Computed values

With r2SCAN+rVV10, we obtain for rhombohedral F1 La8 P3 Se4 in R-3m a resistivity times mean free path along worst axis of 29.6 ×10⁻¹⁶ Ω m².

With r2SCAN, we obtain for monoclinic Cu1 Sc6 Se5 in C2/m an elastic constant (C46) of 13.8 GPa.

Calculations on triclinic Cl1 Lu1 O4 W1 in P-1 with r2SCAN shifted to the HSE06 gap yield an onset of direct absorption at 1 per μm of 5.19 eV, a calculated onset above band gap of 0.40 eV, an onset of direct absorption at 10 per μm of 5.73 eV, a direct absorption at 589 nm of 0.00 per μm and an efficiency of an ideal solar cell 0.5 μm thick by direct absorption of 0.0 %.

With HSE06, we obtain for LaGdCu2O2Se2 in P4mm a calculated least direct gap of 2.43 eV.

With r2SCAN, we obtain for triclinic Ag1 In6 Sn1 in P-1 a states at the Fermi level per eV per atom of its element (Ag 4d) of 0.049, a states at the Fermi level per eV per atom of its element (In 5s) of 0.10, a states at the Fermi level per eV per atom of its element (In 5p) of 0.35, a states at the Fermi level per eV per atom of its element (Sn 5s) of 0.064 and a states at the Fermi level per eV per atom of its element (Sn 5p) of 0.35.

With r2SCAN+rVV10, we obtain for orthorhombic Ac3 Bi2 Te1 in Immm an electrons per atom (filled shells, Ac 6d) of 2.0, an electrons per atom (filled shells, Ac 5f) of 0.3, a band centre from the Fermi level (filled shells, Ac 5f) of -3.08 eV, an electrons per atom (filled shells, Bi 6s) of 1.5, a band centre from the Fermi level (filled shells, Bi 6s) of -10.90 eV and an electrons per atom (filled shells, Bi 6p) of 3.7.

Calculations on orthorhombic O1 S1 Sc3 in Cmcm with r2SCAN yield a nearest neighbours (Sc–O) of 2.20 Å and a nearest neighbours (Sc–S) of 2.54 Å.

With r2SCAN, we obtain for orthorhombic Au1 Ba2 Ge1 Si2 in Fmmm a states at Fermi level with spin-orbit coupling of 0.16 per eV per atom.